unsupported (001) nanosheet comprising 6 cationic layers of orthorhombic Pca21-Hf0.5Zr0.5O2, polar axis c, Hf and Zr in alternate planes, 1×2 cell, with 2 × (OH⁻ added on the positive face and H⁺ added on the negative face), doped with 2 Y for Hf and 1 O vacancy per 53 Å² cell, dopants in the outermost cation layer at the polarization's negative face
functional: r2SCAN+rVV10
remark: this method missed its lab check; the doped film is only metastable with the dopants in the middle; includes a lasting rearrangement of the host with the dopants in the middle
E_seg(Y) relative to the slab's central layers (negative means segregation is preferred): -0.427 eV per Y

freestanding (001)-oriented monoclinic HfO2 (P21/c) thin film with a thickness of 6 cation layers, 2×1 cell, bare, doped with 2 Y for Hf and 1 O vacancy per 53 Å² cell, dopants in the outermost cation layer
functional: LDA on r2SCAN+rVV10 geometries
remark: the same calculation in r2SCAN+rVV10 missed its lab check; the doped film is only metastable with the dopants in the middle
E_seg(Y) relative to the slab's central layers (negative means segregation is preferred): -1.253 eV per Y